{"formula": "zinc-blende GaAs", "sg": "F-43m", "case": "As on Ga's site next to Ga on As's site, charge +1, spin 1/2, about Cs symmetry, nucleus: As with 4 Ga at 2.45 to 2.46 Å, 3.97 Å from the atom with the most spin, mean of 2 alike", "xc": "PBEsol on HSE06 geometries", "remark": "probably depends on the cell's size; sensitive to the k-mesh; the isotropic part lacks core polarization; in a test radical the isotropic part was over 25% off the all-electron value", "⁷⁵As isotropic hyperfine coupling constant a_iso [MHz]": 5.87, "⁷⁵As dipolar hyperfine coupling A_dip (A∥ = A_iso + 2A_dip) [MHz]": 8.55}